| Formula | System | Theory | Remark | ΔE_diss(0 K) [eV] |
|---|---|---|---|---|
| gas-phase dissociation MgCp(iPr) → MgCp + iPr | - | PBE0-D3(BJ)//ωB97X-D3(BJ) | not checked against measurements | 2.02 |
| gas-phase fragmentation MoCl5(hmds) → MoCl5 + hmds | hmds: bis(trimethylsilyl)amido | B2GP-PLYP-D3(BJ)//ωB97X-D3(BJ) | not checked against measurements; the double hybrid and the other functionals disagree | 2.16 |
| the gas-phase dissociation GeH(OMe)3 → GeH(OMe)2 + OCH3 | - | CCSD(T)//ωB97X-D3(BJ) | not checked against measurements | 4.06 |
| gas-phase dissociation CrCpF → CrCp + F | - | CCSD(T)//ωB97X-D3(BJ) | not checked against measurements | 5.83 |
| the gas-phase dissociation Pt(CO)2(py) → Pt(CO)(py) + CO | py: pyridine | B2GP-PLYP-D3(BJ)//ωB97X-D3(BJ) | not checked against measurements | 0.64 |
| gas-phase dissociation Se(NHMe)(NEtMe) → Se(NEtMe) + NHMe | - | PBE0-D3(BJ)//ωB97X-D3(BJ) | not checked against measurements | 1.92 |
| gas-phase fragmentation MoF5(hmds) → MoF5 + hmds | hmds: bis(trimethylsilyl)amido | r²SCAN-D4//ωB97X-D3(BJ) | not checked against measurements | 2.67 |
| gas-phase dissociation MgCp(CF3) → Mg(CF3) + Cp | - | B2GP-PLYP-D3(BJ)//ωB97X-D3(BJ) | not checked against measurements | 3.64 |
| TaF5(AsH3) → TaF5 + AsH3 (gas phase) | - | CCSD(T)//ωB97X-D3(BJ) | not checked against measurements | 0.45 |
| gas-phase dissociation V(OH)(OEt)3 → V(OH)(OEt)2 + OEt | - | PBE0-D3(BJ)//ωB97X-D3(BJ) | not checked against measurements; a structure keeps a stray imaginary mode | 3.31 |
| the gas-phase dissociation Cr(CO)4(NMe3) → Cr(CO)3(NMe3) + CO | - | B2GP-PLYP-D3(BJ)//ωB97X-D3(BJ) | not checked against measurements | 1.57 |
| the gas-phase dissociation Sc(NEtMe)2(OH) → Sc(NEtMe)2 + OH | - | r²SCAN-D4//ωB97X-D3(BJ) | not checked against measurements | 5.39 |
| gas-phase dissociation SbCl3(OMe2) → SbCl3 + Me2O | - | ωB97M-V//ωB97X-D3(BJ) | not checked against measurements | 0.40 |
| gas-phase dissociation Zr(tBu)(OMe)3 → Zr(OMe)3 + tBu | - | B2GP-PLYP-D3(BJ)//ωB97X-D3(BJ) | not checked against measurements | 2.66 |
| gas-phase dissociation YPhCl2 → YCl2 + Ph | - | B2GP-PLYP-D3(BJ)//ωB97X-D3(BJ) | not checked against measurements | 3.46 |
| gas-phase dissociation Nb(O)Et3 → Nb(O)Et2 + C2H5 | - | r²SCAN-D4//ωB97X-D3(BJ) | not checked against measurements | 2.49 |
| gas-phase dissociation MnCp(CO)2(CNMe) → MnCp(CO)(CNMe) + CO | CNMe: methyl isocyanide | PBE0-D3(BJ)//ωB97X-D3(BJ) | not checked against measurements; the double hybrid and the other functionals disagree; a ground state's spin is unsure | 1.93 |
| gas-phase dissociation NiCl2(tmeda) → NiCl(tmeda) + Cl | tmeda: tetramethylethylenediamine | ωB97M-V//ωB97X-D3(BJ) | not checked against measurements | 3.70 |
| gas-phase dissociation Pt(C2Me2)(CO)2 → Pt(CO)2 + MeC≡CMe | C2Me2: 2-butyne | ωB97M-V//ωB97X-D3(BJ) | not checked against measurements | 1.24 |
| gas-phase dissociation Mg(OH)(acac) → Mg(acac) + OH | acac: acetylacetonato | CCSD(T)//ωB97X-D3(BJ) | not checked against measurements | 4.96 |
| gas-phase dissociation PtCl2(tmeda) → PtCl2 + tmeda | tmeda: tetramethylethylenediamine | PBE0-D3(BJ)//ωB97X-D3(BJ) | not checked against measurements | 3.24 |
| gas-phase dissociation Ti(NEt2)4 → Ti(NEt2)3 + NEt2 | - | B2GP-PLYP-D3(BJ)//ωB97X-D3(BJ) | not checked against measurements | 3.59 |
| gas-phase dissociation Cu(acac)(PMe3) → Cu(acac) + PMe3 | acac: acetylacetonato | B2GP-PLYP-D3(BJ)//ωB97X-D3(BJ) | not checked against measurements | 1.95 |
| the gas-phase dissociation Si(OMe)3(acac) → Si(OMe)3 + acac | acac: acetylacetonato | B2GP-PLYP-D3(BJ)//ωB97X-D3(BJ) | not checked against measurements | 4.44 |